Calculated properties

Calculations on one Ne atom in amorphous SiO2 of ordinary density, built by bond switching with PBE0-D3(BJ) on r2SCAN+rVV10 geometries (remark: not checked against measurements; the glass is a bond-switching model) yield a solution energy at the lowest site (from the free gas, negative if bound, median over 5 cells) of -0.09 eV. Calculations on one Ne atom in organosilicate glass (SiCOH) with CH2 as a quarter of its bridges (modelled as Si32C16O48H32) with rev-vdW-DF2 on r2SCAN+rVV10 geometries (remark: not checked against measurements; the glass is a bond-switching model) yield a solution energy at the lowest site (from the free gas, negative if bound, median over 5 cells) of -0.07 eV. Calculations on one CO2 molecule in hydrogen-free silicon oxycarbide glass with 9 atomic percent carbon (simulated as Si$_{42}$C$_{10}$O$_{64}$) with r2SCAN+rVV10 (remark: not checked against measurements; the glass is a bond-switching model; for the intact gas, which may also react with the glass) yield a solution energy at the lowest site (from the free gas, negative if bound, median over 5 cells) of -0.52 eV and a solution energy at the lowest site with zero-point energy (from the free gas, negative if bound, median over 5 cells) of -0.50 eV. Calculations on one Ar atom in amorphous AlN with PBE0-D3(BJ) on r2SCAN+rVV10 geometries (remark: not checked against measurements; a learned potential made the glass; in some cells counted from a lower form of the glass) yield a solution energy at the lowest site (from the free gas, negative if bound, median over 5 cells) of 2.54 eV. Calculations on one Kr atom in non-crystalline SiOCN with 11 atom % H (represented by Si$_{40}$O$_{40}$N$_{18}$C$_{10}$H$_{14}$) with r2SCAN on r2SCAN+rVV10 geometries (remark: not checked against measurements; the glass is a bond-switching model) yield a solution energy at the lowest site (from the free gas, negative if bound, median over 5 cells) of -0.09 eV. With r2SCAN on r2SCAN+rVV10 geometries, we obtain for one H2 molecule in amorphous TiSi2O6 (remark: not checked against measurements; a learned potential made the glass; in some cells counted from a lower form of the glass) a solution energy at the lowest site (from the free gas, negative if bound, median over 5 cells) of -0.05 eV. Calculations on one H2O molecule in non-crystalline SiCN hydrogenated to 39 at.% H (cell formula Si$_{36}$N$_{22}$C$_{28}$H$_{54}$) with r2SCAN+rVV10 (remark: not checked against measurements; the glass is a bond-switching model; for the intact gas, which may also react with the glass) yield a solution energy at the lowest site (from the free gas, negative if bound, median over 5 cells) of -0.61 eV and a solution energy at the lowest site with zero-point energy (from the free gas, negative if bound, median over 5 cells) of -0.51 eV. Calculations on one N2 molecule in Si$_{3}$N$_{4}$ glass with r2SCAN on r2SCAN+rVV10 geometries (remark: not checked against measurements; a learned potential made the glass; for the intact gas, which may also react with the glass) yield a solution energy at the lowest site (from the free gas, negative if bound, median over 5 cells) of 1.54 eV. With r2SCAN+rVV10, we obtain for one Ne atom in a-Si:H with C_H = 10 at.% (simulation cell: H$_{12}$Si$_{108}$) (remark: not checked against measurements; a learned potential made the glass) a solution energy at the lowest site (from the free gas, negative if bound, median over 5 cells) of -0.05 eV and a solution energy at the lowest site with zero-point energy (from the free gas, negative if bound, median over 5 cells) of -0.03 eV. Calculations on one N2 molecule in Si$_{40}$C$_{44}$H$_{60}$ model of a-SiC:H at 42 at% H with rev-vdW-DF2 on r2SCAN+rVV10 geometries (remark: not checked against measurements; the glass is a bond-switching model) yield a solution energy at the lowest site (from the free gas, negative if bound, median over 5 cells) of 0.07 eV. With PBE0-D3(BJ) on r2SCAN+rVV10 geometries, we obtain for one He atom in amorphous SiO$_{2}$ network averaging 1/6 OH group per Si atom (model stoichiometry Si$_{36}$O$_{75}$H$_{6}$) (remark: not checked against measurements; the glass is a bond-switching model) a solution energy at the lowest site (from the free gas, negative if bound, median over 5 cells) of -0.05 eV. Calculations on one triplet O2 molecule in non-crystalline SiCN hydrogenated to 21 at.% H (cell formula Si$_{46}$N$_{32}$C$_{26}$H$_{28}$) with rev-vdW-DF2 on r2SCAN+rVV10 geometries (remark: not checked against measurements; the glass is a bond-switching model; the search can miss sites where the gas takes an electron or reacts; for the intact gas, which may also react with the glass; in some cells the gas is partly an ion, which semilocal DFT favours, or some of the gas's spin passes to the glass, or another electronic state may be lower) yield a solution energy at the lowest site (from the free gas, negative if bound, median over 5 cells) of -0.31 eV.